At the r2SCAN+rVV10 level, the Pd_6 cluster on a 1T-HfS₂ monolayer (lowest-energy isomer identified, without surface reaction) (remark: this method missed its lab check; a larger cell may hold a lower, longer shape; this method wrongly makes the bulk metal magnetic) shows an energy per atom relative to the bulk metal of 1.04 eV.
At the rev-vdW-DF2 level, a 6-atom Re nanocluster on the (101) face of α-cristobalite SiO₂ carrying 2.4 Me3SiO groups/nm² and 2.4 OH groups/nm² (lowest-energy isomer identified, without surface reaction) (remark: the same calculation in r2SCAN+rVV10 missed its lab check; may include a change of the surface itself; an atom lies within the surface; rests on an intact structure that is metastable against reacting with the surface) shows an energy per atom relative to the bulk metal of 3.38 eV, an average binding energy per atom of the supported cluster, free-atom reference (positive = bound) of 4.71 eV and a ΔE of fission into supported clusters of size 4 and 2 of 7.55 eV.
At the rev-vdW-DF2 level, a 6-atom Nb cluster on bare β-Si3N4(0001) (lowest form found, unreacted with the surface) (remark: the same calculation in r2SCAN+rVV10 missed its lab check; an atom lies within the surface; the surface is metastable, as it has a lower form) shows an energy per atom relative to the bulk metal of 0.42 eV and a ΔE of fission into supported clusters of size 3 and 3 of -0.74 eV.
According to r2SCAN+rVV10, a 3-atom Ru cluster on monolayer MoTe2 (lowest form found, unreacted with the surface) (remark: this method missed its lab check; rests on an intact structure that is metastable against reacting with the surface) has an energy per atom relative to the bulk metal of 3.28 eV and an average binding energy per atom of the supported cluster, free-atom reference (positive = bound) of 3.39 eV.